First-principles data

BiSb3Se4Te2, 2D sheet, +1.6% biaxial strain in its plane / HSE06@PBE / electron affinity (EA): 4.77 eV